Cl9Cs2Sb2Tl (#164) by r2SCAN+rVV10 -> valence-band separation E_v1 − E_v2 1.82 eV
α-B2CuO6Sr2 by r2SCAN -> m*_h,b 2.5 m_0, m* of holes at 21° from the normal to (100) 2.8 m_0, hole effective mass at 21° from the c axis 5.9 m_0
Ca4PtIn (C2/c) by r2SCAN -> calculated band gap E_g 0.0 eV
Ag2CaSn2 (#12) by r2SCAN -> unscreened free-carrier plasma energy ħω_p 5.23 eV, minimum unscreened ħω_p over polarizations 4.90 eV, lowest plasmon excitation energy 11.20 eV, solar absorptance of an opaque sample 46 %, luminous transmittance of a 10 nm thick film 35 %, width of the photon-energy range with hyperbolic dispersion 0.00 eV
InSiSr (#194) by r2SCAN -> formation energy -0.4 eV atom⁻¹
RhPdAl4 (C2/m) by r2SCAN -> spectral reflectance R(λ) at 450 nm 51 %, spectral reflectance R(λ) at 550 nm 49 %, spectral reflectance R(λ) at 633 nm 52 %, spectral reflectance R(λ) at 650 nm 52 %
CaLa3Te4 (#65) by r2SCAN+rVV10 -> formation energy -1.8 eV atom⁻¹
O4RhRu (#109) by r2SCAN -> unscreened free-carrier plasma energy ħω_p 2.19 eV, minimum unscreened ħω_p over polarizations 1.66 eV, lowest plasmon excitation energy 9.92 eV, solar absorptance of an opaque sample 58 %, luminous transmittance of a 10 nm thick film 54 %, width of the photon-energy range with hyperbolic dispersion 0.00 eV